First-principles data

formula  case  method  remark  chlorine 2p3/2 ionisation energy referred to the adsorbate-free surface's vacuum level after calibration against a single measured line [eV]
α-quartz SiO₂(0001) with a geminal silanol density of 9.7 nm⁻²  Cl atom (bonded to Al; one of 3 alike) of intact adsorbed AlCl3, adsorbed at a surface density of 0.70 × 10¹⁴ per cm²  HSE06 ΔSCF on r2SCAN+rVV10 geometries  its lab check passed, but had no case like this  204.74